DFT results

MnP-type NiSi (Pnma), uniaxially strained by -1% along [001]
functional: DFT-r2SCAN
largest Ni–ligand distance in the first coordination shell: 2.667 Å
strain averaged over the two transverse directions: 0.307 %

TaNi (P4/nmm), -0.75% biaxial strain in the (001) plane
functional: r2SCAN+SOC
volume per atom: 14.1 Å3/atom

CdPt3 (Pm-3m)
functional: PET-MAD-S 1.6 (machine-learned potential)
remark: without LO-TO splitting
ω_max(Γ): 185 cm⁻¹

Se2Ti (R-3m)
functional: r2SCAN+rVV10
lowest optical-branch frequency at the BZ center (negative for an imaginary mode): 133.2 cm⁻¹

Ga3BN4 (P-43m)
functional: DFT-PBEsol
largest normal-mode wavenumber at the simulation cell's Brillouin-zone center: 733.9 cm⁻¹
mixing energy relative to GaN and BN in the F-43m structure: 190.3 meV atom⁻¹

CdHg3Se3Te (Cm)
functional: DFT-r2SCAN
volume per atom: 30.8 Å3/atom

Al4Ir5Mo (P4/mmm)
functional: PET-OMAD-S (machine-learned potential)
remark: without LO-TO splitting
ω_max(Γ): 420 cm⁻¹

Cd3PbS6Sn2 (Pm)
functional: DFT-r2SCAN
remark: doubtful: the cell and its end members may not have kept one structure
mixing energy relative to Pb2SnS3 and Cd2SnS3 in the Pmmn structure: 4.203 meV atom⁻¹